Simulation summary

We ran PBEsol on the (100) LaPtNiSi2 surface in I4mm, tetragonal (film 6.3 angstroms in thickness) and found that its mean distance to the closest neighbouring atom is 2.471 Å, its z_max − z_min of the slab's atomic positions is 4.214 Å and its shortest nearest-neighbor distance is 2.229 Å.
We ran PBE on the (11-20) LuRuS2 surface in R-3m, rhombohedral (film 5.8 angstroms in thickness) and found that its mean distance to the closest neighbouring atom is 2.446 Å, its z_max − z_min of the slab's atomic positions is 3.850 Å and its shortest nearest-neighbor distance is 2.286 Å.
We ran PBE on the (010) Ta2VCN2 surface in Amm2, orthorhombic (film 4.5 angstroms in thickness) and found that its mean distance to the closest neighbouring atom is 1.928 Å, its z_max − z_min of the slab's atomic positions is 3.293 Å and its shortest nearest-neighbor distance is 1.853 Å.
We ran PBE on the (001) CoNiSi2 surface in P2_1, monoclinic (film 17.9 angstroms in thickness) and found that its mean distance to the closest neighbouring atom is 2.322 Å, its z_max − z_min of the slab's atomic positions is 16.42 Å and its shortest nearest-neighbor distance is 2.282 Å.
When the (110) LiPdAgIn surface in F-43m, cubic (film 4.5 angstroms in thickness) is calculated with PBEsol, the mean distance to the closest neighbouring atom is 2.706 Å, the z_max − z_min of the slab's atomic positions is 2.622 Å and the shortest nearest-neighbor distance is 2.641 Å.
When the (0001) surface of WPb2 in P6222 (10.2 Å film) is calculated with PBE, the mean distance to the closest neighbouring atom is 2.884 Å, the z_max − z_min of the slab's atomic positions is 8.220 Å and the shortest nearest-neighbor distance is 2.727 Å.
We ran PBE on the (11-20) Ga2AsSb surface in P3m1, trigonal (film 6.3 angstroms in thickness) and found that its mean distance to the closest neighbouring atom is 2.522 Å, its z_max − z_min of the slab's atomic positions is 4.895 Å and its shortest nearest-neighbor distance is 2.447 Å.
We ran PBE on the (001) ReSTe surface in F-43m, cubic (film 10.2 angstroms in thickness) and found that its mean distance to the closest neighbouring atom is 2.477 Å, its z_max − z_min of the slab's atomic positions is 8.259 Å and its shortest nearest-neighbor distance is 2.286 Å.
When the (11-20) surface of ScAlO3 in R-3 (10.0 Å film) is calculated with r2SCAN, the mean distance to the closest neighbouring atom is 1.897 Å, the z_max − z_min of the slab's atomic positions is 9.224 Å and the shortest nearest-neighbor distance is 1.817 Å.
When a 2D sheet of WMoSe3Te in C2/m, monoclinic (2 monolayers) is calculated with PBE+D3(BJ), the mean distance to the closest neighbouring atom is 2.564 Å, the height difference Δz between the highest and lowest atoms is 10.13 Å and the average layer-to-layer distance is 6.420 Å.
When a sheet of MgCdCl4 in P2/c (2 layers) is calculated with PBE+D3(BJ), the mean distance to the closest neighbouring atom is 2.537 Å, the height difference Δz between the highest and lowest atoms is 8.774 Å and the average layer-to-layer distance is 5.900 Å.
We ran PBEsol on the (11-20) LiBaBi surface in P-6m2, hexagonal (film 7.3 angstroms in thickness) and found that its mean distance to the closest neighbouring atom is 2.951 Å, its z_max − z_min of the slab's atomic positions is 4.852 Å and its shortest nearest-neighbor distance is 2.676 Å.